| Formula | Symmetry | Functional | Energy of formation [eV per atom] |
|---|---|---|---|
| ScRuZn2 | Fm-3m | r2SCAN meta-GGA | -0.27 |
| aurous sulfide | Pn-3m | r2SCAN meta-GGA | -0.11 |
| Sc2Sn3 | P-1 | r2SCAN meta-GGA | -0.48 |
| ReGa31Sb24As8 | Cm | r²SCAN+rVV10 | -0.20 |
| Ti3Cu2 | I4/mmm | revTPSS | -0.07 |
| ordered Cd0.5Zn0.5GeAs2 | I-4 | r2SCAN meta-GGA | -0.18 |
| Ti2CuGa | P4/mmm | r2SCAN meta-GGA | -0.34 |
| Sc2Rh3Sn | P-3m1 | r²SCAN+rVV10 | -0.98 |
| Zr2VAl3 | R-3m | r2SCAN meta-GGA | -0.53 |
| RbHfTiN3 | Cmcm | r2SCAN meta-GGA | -1.44 |
| MgVO3 | Pnma | r²SCAN+U | -2.67 |
| Mo5Sb4 | I4/m | r²SCAN+rVV10 | 0.04 |
| In11CrMo12O48 | Cmmm | r²SCAN+U | -1.98 |
| zinc perrhenate | P-3m1 | r²SCAN+rVV10 | -1.74 |
| Ag8Cd15Ga8SnS32 | P1 | HSEsol | -0.68 |
| Nb3Mo3Al2 | R32 | r2SCAN meta-GGA | -0.26 |
| chalcopyrite AIS | - | r2SCAN meta-GGA | -0.58 |
| Ti15TaS32 | R-3m | r2SCAN meta-GGA | -1.47 |
| Sc5Sn2Bi2 | Cmce | r²SCAN+rVV10 | -0.82 |
| Sr15MgSc32O64 | Fmm2 | r2SCAN meta-GGA | -3.60 |
| Sr2MnAs2 | Ibam | r2SCAN meta-GGA | -1.19 |
| Ni3Si4 | R-3m | r2SCAN meta-GGA | -0.37 |
| Nd2ScSi2 | P4/mbm | r2SCAN meta-GGA | -0.78 |
| ZrTi2S | Cmcm | r2SCAN meta-GGA | -0.97 |